First-principles data

compound; theory; remark; Ea for step descent by hopping (initial state at the upper step edge) [eV]
a single Mo adatom at an A step (with a square microfacet) of Co(0001); RPBE; "the same calculation in r2SCAN+rVV10 missed its lab check on barriers; a lower route may have been missed; functionals disagree on its spin"; 0.747